Compound & Space group & Theory & Atomic volume [Å³ per atom] \\
\hline
tetragonal Na$_{2}$BaSiTe$_{4}$ & I$\bar{4}$2m, No. 121 & mBEEF & 36.0 \\